First-principles data

compound & system & theory & remark & common logarithm of the zero-point-corrected back-reaction rate in s⁻¹ at 125 °C & common logarithm of the zero-point-corrected back-reaction rate in s⁻¹ at 400 °C \\
\hline
Si dangling-bond defect backed by Ge, O and Si, one each, near the interface of HfO$_{2}$/SiO$_{2}$ on Si$_{0.75}$Ge$_{0.25}$(001) strained to Si & 0.6 Å into the Si0.75Ge0.25 from interface 1, the upper (001) face of Si0.75Ge0.25 against SiO2, total charge 0, reaction: Si-H + NH3 → Si-NH2 + H2 & r²SCAN + transition-state theory with a kT/h prefactor & one path at one site in one model; an end point may not be fully relaxed; the products have a lower arrangement; not checked against measurements & 0.3 & 5.7 \\
O vacancy in the vicinity of the a-InGaZn$_{4}$O$_{7}$/a-Al$_{2}$O$_{3}$ interface & 2.6 Å into the amorphous InGaZn4O7 from interface 2, total charge +1, reaction: H in the O vacancy → the vacancy + H on a nearby anion & HSE06 + transition-state theory with a kT/h prefactor & one path at one site in one model; the products have a lower arrangement; not checked against measurements & 9.2 & 11.0 \\